Simulation summary

Calculations on the (103) surface of GdIr2Si2 (space group P4/nmm) with r²SCAN+rVV10 yield a surface energy γ of 2.07 J m-2. With DFT-r2SCAN, we obtain for the Hf3 N4 Y1 (0001) surface (space group P6_3/mmc) a surface energy γ of 2.15 J m-2. Calculations on the Fe5 Ir1 Si2 (111) surface (space group P-4m2) with DFT-r2SCAN yield a surface energy γ of 2.23 J m-2. Calculations on the (11-21) surface of Zn3MnS4 (space group P3m1) with r²SCAN+rVV10 (remark: may be polar) yield a surface energy γ of 0.87 J m-2. Calculations on the (110) surface of Mg2SnGeN4 (space group Pmn21) with DFT-r2SCAN yield a surface energy γ of 1.70 J m-2. With DFT-r2SCAN, we obtain for the Ge3 Nd2 Zn6 (20-21) surface (space group P-62m) a surface energy γ of 1.14 J m-2. Calculations on the Re1 Ti1 W2 (331) surface (space group F-43m) with DFT-r2SCAN yield a surface energy γ of 3.50 J m-2. Calculations on the O4 Pb1 Tl2 (001) surface (space group Pnma) with DFT-r2SCAN yield a surface energy γ of 0.45 J m-2. Calculations on the (01-15) surface of Ti8C2N3 (space group R-3m) with DFT-r2SCAN yield a surface energy γ of 2.60 J m-2. With DFT-r2SCAN, we obtain for the (011) surface of CaLaMgTaO6 (space group P21) a surface energy γ of 1.41 J m-2. Calculations on the N1 Ti2 Zn1 (150) surface (space group Cmcm) with r²SCAN+rVV10 yield a surface energy γ of 2.03 J m-2. Calculations on the Pd1 Tm1 Zn1 (20-21) surface (space group P-62m) with DFT-r2SCAN yield a surface energy γ of 1.30 J m-2. With DFT-r2SCAN, we obtain for the (010) surface of ScIn3N4 (space group Cm) a surface energy γ of 1.56 J m-2. Calculations on the (110) surface of SrAg4Cd (space group Cmmm) with DFT-r2SCAN yield a surface energy γ of 0.77 J m-2. Calculations on the (010) surface of LuY3N4 (space group Cmmm) with DFT-r2SCAN yield a surface energy γ of 1.17 J m-2. With DFT-r2SCAN, we obtain for the As1 K1 Mg1 O4 (100) surface (space group Pna2_1) a surface energy γ of 0.45 J m-2. Calculations on the Pt1 Ti1 Zn2 (331) surface (space group F-43m) with DFT-r2SCAN yield a surface energy γ of 1.71 J m-2. Calculations on the (10-10) surface of Sc2BiP (space group P63/mmc) with r²SCAN+rVV10 yield a surface energy γ of 1.01 J m-2. With r²SCAN+rVV10, we obtain for the Cr1 V5 (010) surface (space group Cmmm) a surface energy γ of 2.97 J m-2. With DFT-r2SCAN, we obtain for the Co2 H1 Sc6 (100) surface (space group P2_1/c) (spin-unpolarized) a surface energy γ of 1.41 J m-2. Calculations on the Ga1 O3 Si1 (100) surface (space group C2/c) with DFT-r2SCAN yield a surface energy γ of 0.90 J m-2. Calculations on the ordered In0.75Al0.25P (211) surface (space group I-42m) with DFT-r2SCAN yield a surface energy γ of 0.95 J m-2. With DFT-r2SCAN, we obtain for the In3 O5 Rb1 (100) surface (space group Pnma) a surface energy γ of 0.87 J m-2. With DFT-r2SCAN, we obtain for the O4 Sm2 Sr1 (211) surface (space group Fd-3m) (remark: may be polar) a surface energy γ of 1.27 J m-2.